{"formula": "a-Si3N4 with 4.3 NH2/nm² and 4.3 NH/nm²", "case": "bis(ethylcyclopentadienyl)ruthenium adsorbed on a full inhibitor layer of butylamine (bound by BuNH2 → C4H11N*; 1.7 per nm²), less one molecule per cell,, 1.16 nm² cell, gas at 10 Pa", "xc": "transition-state theory on rev-vdW-DF2//r2SCAN+rVV10", "remark": "not checked against measurements; one patch of a glass that a learned potential made; the slab has a lower form; with estimated vibrations", "base-10 logarithm of the equilibrium fractional coverage of the intact adsorbate at 250 °C, without reactions": -6.2}
{"formula": "bare Rh(100) following oxygen adsorption, 10.5 × 10¹⁴ cm⁻² O added", "case": "removal of one surface atom as Rh(g), 1.15 nm² cell", "xc": "RPBE//r2SCAN+rVV10", "remark": "not checked against measurements; a rebuilt layer, which a real surface needn't reach; an upper bound; r2SCAN+rVV10's magnetism here may be an artefact", "removal energy at the easiest site found, with any ligands taken from the surface [eV]": 6.04}
{"formula": "non-crystalline In–Ga–Zn oxide with [In]:[Ga]:[Zn] = 2:1:1", "case": "O vacancy (charge +1; the missing O was bonded to 2 In and 1 Ga; nearest metals In at 2.0 Å, In at 2.1 Å, Ga at 2.8 Å, Zn at 3.7 Å and Ga at 3.8 Å)", "xc": "LAK on r2SCAN geometries", "remark": "not checked against measurements; a learned potential made the glass; this form is never the stable one in HSE06", "standard deviation of the complete electron paramagnetic resonance line shape from hyperfine coupling to indium, gallium and hydrogen nuclei [mT]": 420.7, "rms EPR linewidth ΔB_rms (whole pattern, In, Ga and H hyperfine structure, top-contributing nucleus left out) [mT]": 45.8, "fractional spin participation ratio in a supercell of approximately 170 atoms": 0.035}
{"formula": "WCl5/RuAl(110), clean surface", "case": "coverage 1.00 per nm², intact", "xc": "rev-vdW-DF2", "remark": "the same calculation in r2SCAN+rVV10 missed its lab check; at best metastable, as a reacted form is lower in r2SCAN+rVV10", "binding energy to the surface (negative if bound) [eV]": -4.06}
{"formula": "aminated monoclinic HfO2(001), with 3.8 bridging NH2 and 3.8 bridging OH per nm²", "case": "Hf atom (in Cl3Hf; bonded to 3 Cl, and to N and 2 O of the surface) of the adsorbed product of the step N-H* + HfCl4 → N-HfCl3* + HCl, coverage 0.95 per nm²", "xc": "PBEsol ΔSCF on r2SCAN+rVV10 geometries", "remark": "not checked against measurements; the surface is metastable, as it has a lower form; the product may have lower forms; less sure for a transition metal in a compound", "Hf 4f7/2 core-level shift with respect to Hf bound to 4 Cl atoms in gaseous HfCl4 [eV]": -3.33}
{"formula": "gaseous Al(SH)", "case": "name: (sulfanyl)aluminium", "xc": "ωB97M-V//ωB97X-D3(BJ)", "remark": "more diffuse functions might bind the anion more", "Al 3p character of the excess-electron orbital in the relaxed anion [%]": 95, "r_rms of the extra electron's orbital in the relaxed anion [Å]": 2.8}
{"formula": "dissociation of [Te(OH)3(H2O)2]⁺ into [TeO(OH)2(H2O)], H2O and H⁺ in water", "xc": "ωB97M-V/C-PCM//B3LYP-D4 with no outer waters and a literature proton hydration energy", "remark": "the same calculation in ωB97M-V/SMD missed its lab check", "dissociation constant (pKa, 25 °C)": -1.7}
{"formula": "a-InGaZnO4 model prepared by cooling at 270 K/ps", "case": "O atom (bonded to 4 Zn; 3.24 Å from the defect) at an O vacancy (charge +2; the missing O was bonded to 1 In, 1 Ga and 1 Zn; nearest metals Zn at 1.7 Å, In at 2.1 Å, Ga at 2.9 Å, Zn at 3.2 Å and Zn at 3.5 Å)", "xc": "HSE06 on r2SCAN geometries", "remark": "such values missed their lab check; a learned potential made the glass; includes a lasting rearrangement of the glass", "¹⁷O quadrupole coupling constant (C_Q) [MHz]": -1.81}
{"formula": "gaseous SbH2Et", "case": "name: ethyldihydridoantimony", "xc": "B2GP-PLYP-D3(BJ)//ωB97X-D3(BJ)", "remark": "not checked against measurements", "vertical ionization potential [eV]": 8.94, "adiabatic ionisation potential (AIP) [eV]": 8.46}
{"formula": "α-quartz SiO2", "sg": "P3_221", "case": "complex formed by Mg replacing Si and N replacing O, charge -1, spin 1, about C1 symmetry, nucleus: Si with 3 O at 1.60 Å and 1 N at 1.76 Å, 1.76 Å from the atom with the most spin", "xc": "r2SCAN on HSE06 geometries", "spin density integrated over the atom's Voronoi cell [electrons]": 0.015}
{"formula": "zinc-blende AlSb", "case": "Hf replacing Al", "xc": "DD-RSH-CAM", "remark": "this method missed its lab check", "maximum stable charge state, q_max [e]": 1, "lowest stable charge state [e]": -1}
{"formula": "aqueous [FeCl5(H2O)]²⁻", "case": "octahedral, sextet", "xc": "ωB97M-V/SMD//B3LYP-D4 with no outer waters", "E_HOMO [eV]": -8.943, "orbital energy of the possibly diffuse LUMO [eV]": -0.834, "implicit-solvent free energy of solvation [kJ/mol]": -701.3, "total dipole moment (COM origin) [D]": 4.84}
{"formula": "bare Ru(0001)", "case": "tricarbonyl(trimethylenemethane)ruthenium adsorbed on a full inhibitor layer of 2,2,6,6-tetramethyl-3,5-heptanedione (enol) (bound by Hthd → C11H19O2* + ½ H2; 1.9 per nm²), 1.57 nm² cell", "xc": "transition-state theory on r2SCAN+rVV10", "remark": "not checked against measurements; the adsorbed precursor has a lower state, perhaps behind a barrier; with estimated vibrations", "Arrhenius activation energy of molecular desorption at 250 °C [eV]": 0.48, "log10 A (s⁻¹), molecular desorption, 250 °C": 17.6, "common logarithm of k_des in s⁻¹ for the molecularly adsorbed species leaving intact at 150 °C": 11.8, "common logarithm of k_des in s⁻¹ for the molecularly adsorbed species leaving intact at 250 °C": 12.9}
{"formula": "F/O/Mo(110) (21.5 F nm⁻² adsorbed after ½ ML O in threefold hollows with 2×1 order)", "case": "1.12 nm² cell", "xc": "r2SCAN+rVV10", "remark": "a rebuilt layer, which a real surface needn't reach; from a provisional projection", "mean ICOHP of the intact back bonds to Mo, O before the modification (surface Mo bonded to 1 F of the added atoms) [eV]": -2.37, "mean ICOHP of the intact back bonds to Mo, O after the modification (surface Mo bonded to 1 F of the added atoms) [eV]": -2.29}
{"formula": "reaction 7 Al(C2H5)3(g) + TiF4(g) → Al3Ti(s) + 4 Al(C2H5)2F(g) + 13 C2H4(g) + 13/2 H2(g)", "xc": "r2SCAN+rVV10//rev-vdW-DF2", "remark": "this method missed its lab check, putting depositions too far uphill", "reaction energy (electronic) [eV]": 11.31, "reaction free energy ΔG(T = 200 °C, p_i = 1 bar for each gas) [eV]": -0.09, "reaction free energy ΔG(T = 300 °C, p_i = 1 bar for each gas) [eV]": -2.09, "reaction free energy ΔG(T = 400 °C, p_i = 1 bar for each gas) [eV]": -4.08}
{"formula": "Se adatom on a freestanding InSe monolayer", "xc": "r2SCAN+rVV10", "preferred charge state when the Fermi level lies at the middle of the band gap [e]": 0.00}
{"formula": "GaAs", "sg": "F-43m", "case": "As-site C at a perfect (undissociated) screw dislocation, Burgers vector 1/2⟨110⟩, line along ⟨110⟩, core structure: glide set, reconstructed with a double period, one defect per 16.0 Å of line", "xc": "HSE06 on r2SCAN geometries", "remark": "the same calculation in r2SCAN missed its lab check in Si", "binding energy to the dislocation in charge state -1 (positive = attractive) [eV]": 0.26}
{"formula": "amorphous Si2N2O", "case": "reaction Si-O + H2 → Si-H + H-O of one molecule with one Si-O bond, lowest found in a search over such bonds", "xc": "r2SCAN+rVV10", "remark": "this method missed its lab check on reaction energies; a learned potential made the glass", "reaction energy relative to the gas-phase molecule and the pristine glass (negative = exothermic) [eV]": -0.08}
{"formula": "silicon solute at the Σ7 CSL symmetric tilt boundary (321)[-111] in fcc iridium", "case": "one solute atom per 0.83 nm²", "xc": "RPBE", "remark": "the same calculation in r2SCAN missed its lab check", "E_seg,min (from a bulk Ir substitutional site, negative if bound) [eV]": -0.90}
{"formula": "an isolated pair of neutral Cu and As atoms", "case": "lowest electronic state found", "xc": "scalar-relativistic r2SCAN", "energy difference ΔE between the second-lowest and lowest electronic configurations found at a separation of 0.35 Å [eV]": 0.31, "energy difference ΔE between the second-lowest and lowest electronic configurations found at a separation of 0.4 Å [eV]": 0.77, "energy difference ΔE between the second-lowest and lowest electronic configurations found at a separation of 0.45 Å [eV]": 0.14, "energy difference ΔE between the second-lowest and lowest electronic configurations found at a separation of 0.5 Å [eV]": 0.14, "energy difference ΔE between the second-lowest and lowest electronic configurations found at a separation of 0.9 Å [eV]": 0.29, "energy difference ΔE between the second-lowest and lowest electronic configurations found at a separation of 1 Å [eV]": 0.46}
{"formula": "diamond-cubic Ge", "sg": "Fd-3m", "case": "K migration by the interstitial mechanism, path: the lowest for long-range travel, charge +1", "xc": "PBEsol", "remark": "the same calculation in r2SCAN missed its lab check", "volume of migration, defined as +∂E_m/∂p [Å^3]": 4.4, "slope of migration energy vs. tensile biaxial strain in the (001) plane [meV/%]": -22, "min. dE_m/dε over orientations (uniaxial stress ∥ [110], tensile ε > 0) [meV/%]": -67, "largest (most positive) strain coefficient of the migration energy among orientations, under uniaxial tension along [110] [meV/%]": 46}
{"formula": "surface reaction Rh(CH2CHCH2)2* → Rh(CH2CHCH2)(CH2CHCH)* + H* on the Si-terminated MnP-type RhSi(011) surface (axes b < a < c)", "xc": "rev-vdW-DF2", "carbon-hydrogen distance in the activated complex (bond being broken) [Å]": 1.39, "absolute value of the transition-state imaginary frequency, frozen slab [cm^-1]": 683, "net adsorbate charge at the transition state from Bader analysis [e]": -1.75, "zero-point energy correction to the forward activation energy [eV]": -0.16}
{"formula": "Pca2_1 HfO2:(Y,Ce) with 12.5% Y and 6.25% Ce on the cation sublattice and 3.12% charge-compensating V_O on the O sublattice", "case": "stress-free, one quasi-random Hf26Y4Ce2O62 cell, single domain, axis 1 the long one and 3 along the polarization as counted from fluorite", "xc": "HSE06", "remark": "not checked against measurements; the polar phase is strongly distorted", "second-order elastic constant C44 [GPa]": 64, "second-order elastic constant C55 [GPa]": 60, "second-order elastic constant C66 [GPa]": 60}
{"formula": "initially bare Ni(111), after adsorbing 9.6 H per nm²", "case": "0.62 nm² cell", "xc": "r2SCAN+rVV10", "remark": "its electronic state is in doubt", "avg. Bader partial charge prior to modification, surface Ni binding 2 added H [e]": -0.04, "q_Ni from Bader analysis, averaged over surface Ni with 2 bonded added H, after modification [e]": 0.12, "starting mean length of the surviving Ni–Ni back bonds at surface Ni to which 2 added H will be bonded [Å]": 2.446, "mean bond distance from surface Ni carrying 2 added H to its back-bonded Ni neighbors, intact bonds, after modification [Å]": 2.457}
{"formula": "alpha-Al2O3", "case": "Sb replacing Al, charge +1, spin 1/2, about C3 symmetry, nucleus: O with 4 Al at 1.84 to 2.00 Å, 4.2 Å from the atom with the most spin, mean of 3 alike", "xc": "HSE06", "remark": "this charge is never the stable one; the sign means little, as η is near 1", "electric quadrupole interaction constant eQV_zz/h of O-17 [MHz]": 2.13, "quadrupolar asymmetry parameter η_Q": 0.93}
{"formula": "aqueous-phase cleavage of the Si(OH)F-Si backbond by HF on an edge of the H-capped Si10 cage model of Si(100)", "case": "3 further explicit waters, etchant at 1 mol/L, associative path", "xc": "ωB97M-V/SMD//B3LYP-D4", "remark": "this method missed its lab check", "E_el(product complex) − E_el(separated reactants) [kJ/mol]": -136.1}
{"formula": "a Si dangling bond (backed by two Si and one O) near the interface of HfO2/SiO2 on Si(001)", "case": "0.6 Å into the Si from interface 1, the upper (001) face of Si against SiO2, total charge +1, reaction: Si-H + H on an anion → bare Si + H2", "xc": "HSE06 + transition-state theory with a kT/h prefactor", "remark": "one path at one site in one model; this method missed its lab check", "common logarithm of the forward rate coefficient in s⁻¹, with zero-point correction, at 125 °C": 10.6, "common logarithm of the forward rate coefficient in s⁻¹, with zero-point correction, at 400 °C": 11.8, "decadic logarithm of the ZPVE-corrected rate constant of the reverse reaction in s⁻¹ at 125 °C": 9.8, "decadic logarithm of the ZPVE-corrected rate constant of the reverse reaction in s⁻¹ at 400 °C": 11.3}
{"formula": "SiH2Cl2 adsorbate on θ-TaN(0001) with 100% NH occupancy of the next N layer sites", "case": "coverage 1.12 per nm², intact", "xc": "r2SCAN+rVV10", "remark": "an idealized termination", "Q_Bader(adsorbate), net [e]": -0.01, "work function change upon adsorption [eV]": -0.05}
{"formula": "amorphous In2O3 capped with amorphous HfO2", "case": "Hf atom (bonded to 6 O at 2.00 to 2.24 Å; 5.7 Å into the amorphous HfO2 from the interface) in a stack", "xc": "HSE06", "remark": "one small model of the interface", "net charge on Hf from ground-state IAO population analysis [e]": 1.55}
{"formula": "Si(001)-(2×1)-Cl surface with the in-plane lattice strained −1.5% from its unstrained value", "case": "reaction H2(g) + Cl* → H* + HCl(g) (exchange with a surface group; the two bonds swap partners) at a surface Si atom, 2.29 nm² cell", "xc": "r2SCAN+rVV10", "length of the newly formed H-Si bond in the product [Å]": 1.49}
{"formula": "aqueous reaction with reactants H2O2 and GeH2(SiH3)2 and products H2O and GeH2(SiH3)(OSiH3)", "case": "undissociated molecules at 1 mol/L in pure water, no explicit solvent", "xc": "LC-ωPBE-D3(BJ)/SMD//B3LYP-D4", "remark": "checked against only a few measurements", "reaction free energy at 25 °C [kJ/mol]": -411.7}
{"formula": "the Σ3 (11-1)/(-1-15)[1-10] asymmetric tilt grain boundary in bcc W", "xc": "r²SCAN", "remark": "not checked against measurements", "ideal work of separation [J/m²]": 6.51}